Computed values

* KAgRuCl6 [P312], neutral K interstitial, 27-atom cell: DFT-r2SCAN computed energy gap between occupied and unoccupied states 0.130 eV
* chalcopyrite cadmium tin arsenide [I-42d], point defect Te_{As}, 1 of 20 replaced: DFT-HSE06 (remark: doubtful) computed energy gap between occupied and unoccupied states 0.000 eV
* Ba3Ti2S7 [I4/mmm]: DFT-r2SCAN computed energy gap between occupied and unoccupied states 0.114 eV
* In3PAsSb [P-4m2], neutral point defect P_{As}, simulation box of 24 atoms: DFT-PBEsol computed energy gap between occupied and unoccupied states 0.000 eV
* wolframite-type magnesium molybdate [P2/c], point defect Pb_{Mo}, 1 of 4 replaced: DD-r2SCANH computed energy gap between occupied and unoccupied states 3.207 eV, total magnetic moment per cell 2 μ_B, maximum atom-resolved spin moment 0.845 μ_B
* Ba5Co5O14 [P-3m1], C substituting for O (site 1 of 3), 1 in 14: DFT-r2SCAN (remark: doubtful) computed energy gap between occupied and unoccupied states 0.000 eV
* ordered In0.5Al0.5P0.5Sb0.5 [Pmm2], neutral point defect V_{In} (site 1 of 3), simulation box of 24 atoms: DFT-r2SCAN computed energy gap between occupied and unoccupied states 0.000 eV
* Ca4SmB3O10 [Cm]: DFT-HSE06 computed energy gap between occupied and unoccupied states 4.478 eV, maximum atom-resolved spin moment 4.895 μ_B
* magnesium heptaboride (MgB7) [C2/m], point defect Sb_{Mg} (12-fold site), 1 of 8 replaced: DFT-HSE06 computed energy gap between occupied and unoccupied states 0.000 eV
* pyrite-type PbO2 [Pa-3], Ni substituting for Pb, 1 in 8: DFT-PBEsol computed energy gap between occupied and unoccupied states 0.096 eV
* calcium metavanadate (CaV2O6) [C2/m], point defect Re_{V}, with 16.7% rhenium: DD-RSH-CAM computed energy gap between occupied and unoccupied states 3.698 eV, maximum atom-resolved spin moment 1.018 μ_B
* KTl2TaSe4 [I-42m], point defect Cd_{Tl}, with 25% cadmium: DFT-PBEsol computed energy gap between occupied and unoccupied states 0.000 eV